DFT results

DFT-PBE run on alpha-BaZn2As2 [Pnma] finished: formation energy = -0.69 eV atom⁻¹